With DFT-r2SCAN, we obtain for tetragonal Ag1 Hf2 Pt9 (space group P4/mmm, No. 123) a mean Bader basin volume (Hf) of 11.2 Å³, a mean Bader basin volume (Pt) of 17.2 Å³ and a mean Bader basin volume (Ag) of 13.9 Å³. Calculations on tetragonal H8 Mg2 Os1 Ra1 (space group P4₂/mmc, No. 131) with DFT-HSE06 yield a theoretical band gap of 3.31 eV. With r²SCAN+U, we obtain for La2CoFeO6 (space group Fm-3m) a mean Bader charge (La) of 2.17 e, a mean Bader charge (Co) of 1.51 e, a mean Bader charge (Fe) of 1.92 e and a mean Bader charge (O) of -1.29 e. With DFT-r2SCAN, we obtain for monoclinic Ag1 Cu7 (space group C2/m, No. 12) a bulk modulus of 152 GPa. With r²SCAN+rVV10, we obtain for tetragonal Ba4 Ga4 Se12 Sn1 (space group P-42₁c, No. 114) a gap slope with pressure of 41.6 meV/GPa, a theoretical gap slope with log volume of -1.52 eV, a theoretical least direct gap slope with log volume of -1.58 eV and a hydrostatic bulk modulus of 36.5 GPa. With r²SCAN+rVV10, we obtain for rhombohedral Cs1 Li1 Na1 P1 (space group R3m, No. 160) a distance to the next valence band of 0.00 eV. With r²SCAN+U, we obtain for tetragonal Ba1 Fe2 O6 Sr1 (space group P4/mmm, No. 123) a net magnetic moment of 0.80 μB per atom. Calculations on orthorhombic Br3 Ni1 Tl1 (space group Pnma, No. 62) with r²SCAN+U+rVV10 yield an energy above hull of 3 meV/atom, a density of 6.34 g/cm³ and a formation energy with spin-orbit coupling of -0.741 eV/atom. With DFT-r2SCAN, we obtain for LaPdAuZn (space group R3m) a mean Bader basin volume (La) of 22.1 Å³, a mean Bader basin volume (Pd) of 22.6 Å³, a mean Bader basin volume (Au) of 25.8 Å³ and a mean Bader basin volume (Zn) of 15.3 Å³. Calculations on monoclinic Au3 La1 Zn9 (space group C2/m, No. 12) with DFT-r2SCAN yield a resistivity times mean free path along worst axis of 17.3 ×10⁻¹⁶ Ω m². Calculations on monoclinic Ca3 Cu4 Sn4 (space group C2/m, No. 12) with DFT-r2SCAN yield an interband ε2 (0.5 eV) of 38, an interband ε2 (0.75 eV) of 30, an interband ε2 (1 eV) of 23, an interband ε2 (1.25 eV) of 20, an interband ε2 (1.5 eV) of 16 and an interband ε2 (2 eV) of 14. With DFT-r2SCAN, we obtain for MgGa12Al6 (space group R-3m) a mean Bader basin volume (Mg) of 9.3 Å³, a mean Bader basin volume (Ga) of 22.0 Å³ and a mean Bader basin volume (Al) of 12.5 Å³. With r²SCAN+rVV10, we obtain for orthorhombic Br5 C2 Ce4 (space group Immm, No. 71) a mean Bader charge (Ce) of 1.63 e, a mean Bader charge (C) of -1.37 e and a mean Bader charge (Br) of -0.75 e. With r²SCAN+rVV10, we obtain for cubic Ba1 Bi1 Sr1 (space group F-43m, No. 216) an absorption of a small sphere in water (400 to 700 nm) of 7.3 μm²/μm³ and an absorption of a small sphere in water (700 to 1350 nm) of 7.3 μm²/μm³. Calculations on LiI (space group P63mc) with r²SCAN+rVV10 yield a distance to the next valence band of 0.00 eV. With DFT-r2SCAN, we obtain for SrAu2Ga2Sn (space group P-3m1) a unscreened plasma energy of free electrons of 6.38 eV, a least unscreened plasma energy over polarisations of 3.33 eV, a lowest plasmon of 12.00 eV, a plasmonic quality −ε1/ε2 at 633 nm of 0.80, a sunlight absorbed by an opaque piece of 27 % and a daylight through a 10 nm film of 24 %.